A surface Hf atom (bonded to 6 O, and to O of the adsorbate; 1.9 Å below the adsorbate-free surface's top heavy atom) beside intact adsorbed N2O on hydroxylated monoclinic HfO2(-111) surface (2.3 terminal OH/nm², 2.3 bridging OH/nm²) (adsorbate coverage of 0.76 per nm²) was studied in r²SCAN+rVV10, where its Hf-O bond length (min) equals 2.00 Å, its longest Hf-O bond distance equals 2.24 Å and its Hf–O bond length to the adsorbate equals 2.50 Å.